Calculated properties

C₆H₈N₂O₂ (P2₁/c, #14), at 2 GPa by HSE06+D3 => calculated energy gap 3.10 eV